DFT results

- Al3Pt2Ba2 (C2/m): r2SCAN meta-GGA mean distance from Ba to its 15 nearest neighbours 3.636 Å